First-principles data

ωB97M-V/SMD//B3LYP-D4 run on first transition state for Sc–N bond cleavage in ScF₂(H₂O)-NHSc(OH)₂(H₂O) (ScN cluster model) by H₃PO₄ in water, 3 further explicit waters, etchant at 1 mol/L, a path on which the metal first binds the new group; at this point: Sc-O forms finished: Wiberg bond index (WBI) for the Sc-N bond to the departing group = 0.50, IAO charge on the central Sc atom = 1.49 e, IAO charge on the leaving N = -1.00 e, bond order (Wiberg) of the nascent Sc–O bond = 0.07